Calculated properties

Mn2Cl2BrI in Cm, In substituting for Mn (next to 3 Br and 3 Cl), 1 in 8 by r2SCAN+rVV10 → cell parameter a 6.758 angstrom, cell length b 3.885 angstrom, c 12.47 angstrom, average distance from the impurity site to the 6 nearest atoms 2.798 angstrom, volume change per atom 2.551 %
V-W compound V4W3 in No. 139, (101)-oriented surface, thickness t = 9.1 Å by PBEsol → surface energy per unit area 3.53 J m⁻²